Calculated properties

- Co1 Fe5 Mn1 Ni1 (space group Immm): optPBE-vdW N(E) within ~0.4 eV of EF 1.144 states/eV per atom, spin polarisation in the vicinity of the Fermi level -8.90 %, max. atomic spin moment ms 2.515 Bohr magnetons
- Al1 As2 Ga4 Sb3 (space group Cm), selenium substitutional on antimony (site 3 of 3), substitution level 1/9: SevenNet-0 (machine-learned potential) ΔE_sub -0.82 eV